Compound, System, Theory, Remark, Segregation energy from the film's middle (negative if favorable) [eV per La]
unsupported (110) slab of rutile GeO2 (space group P42/mnm) containing 6 cation layers, "2×1 cell, bare, doped with 2 La for Ge and 1 O vacancy per 36 Å² cell, dopants in the second cation layer", LDA on r²SCAN+rVV10 geometries, the same calculation in r2SCAN+rVV10 missed its lab check, 0.118